First-principles data

formula, symmetry, method, E_form [eV atom⁻¹]
CdI, P-3m1, r2SCAN+D4, -0.50